DFT results

With r²SCAN+U+rVV10, we obtain for NaCa2MnBr8 (P2/m, no. 10) an energy separation to the next valence band of the same spin of 0.01 eV.